| Compound | Symmetry | Functional | VB1–VB2 splitting [eV] |
|---|---|---|---|
| Pd3Ca2O8 | R-3m | r²SCAN | 0.35 |
| C3H12BN | P21/c | r²SCAN+rVV10 | 0.00 |
| C12H10ClF3O3 | P-1 | r²SCAN+rVV10 | 0.03 |
| Na2AlCO7P | P21/m | r²SCAN | 0.00 |
| C7H8N2OS | P21/c | r²SCAN+rVV10 | 0.00 |
| SrIn2Se4 | Fddd | r²SCAN+rVV10 | 0.00 |
| Y2O3 | P21/m | r²SCAN | 0.29 |
| KCuGa2Cl8 | P-3 | r²SCAN+rVV10 | 0.00 |
| RbGeCl3 | P21/m | r²SCAN+rVV10 | 0.00 |
| C26H24Cl6Ga2P2 | P-1 | r²SCAN+rVV10 | 0.00 |
| LuAgRb2I6 | Fm-3m | r²SCAN+rVV10 | 0.00 |
| YTl2P2S7 | C2/c | r²SCAN+rVV10 | 0.00 |
| SrAgKCl4 | P21/m | r²SCAN+rVV10 | 0.00 |
| TiTl2Cl6 | Fm-3m | r²SCAN+rVV10 | 0.06 |
| VBi3O7 | P-1 | r²SCAN | 0.18 |
| C16H8O3 | P-1 | r²SCAN+rVV10 | 0.00 |
| AlBi3O6 | Cmc21 | r²SCAN | 0.00 |
| MgFrI3 | P63/mmc | r²SCAN+rVV10 | 0.15 |
| Ga2SrAs2 | P2/m | r²SCAN | 0.38 |
| C15H19NO4S | P21 | r²SCAN+rVV10 | 0.18 |
| C10H24Cl2GeP2 | C2/c | r²SCAN+rVV10 | 0.00 |
| SrSn3Br8 | R-3m | r²SCAN+rVV10 | 0.11 |
| Ba4SeS3 | Cmmm | r²SCAN+rVV10 | 0.00 |
| C4H12Cl2PdS2 | P21/c | r²SCAN+rVV10 | 0.00 |